Crystal, Symmetry, Case, Functional, Remark, Net spin on the atom (in its Voronoi cell) [electrons]
diamond cubic silicon, "Fd-3m, no. 227", "magnesium on a lattice site, charge +1, spin 3/2, about Td symmetry, nucleus: Si with 3 Si at 2.33 Å and 1 Mg at 2.59 Å, 2.59 Å from the atom with the most spin, mean of 4 alike", DD-PBE0 on HSE06 geometries, -, 0.279
3C-silicon carbide, -, "silicon monovacancy, 3C polytype, charge +1, spin 1/2, about C2v symmetry, nucleus: Si with 4 C at 1.86 to 1.90 Å, 3.72 Å from the atom with the most spin, mean of 4 alike", PBEsol on HSE06 geometries, "a lower, rearranged state exists; the state is in doubt; may be spin-contaminated", -0.002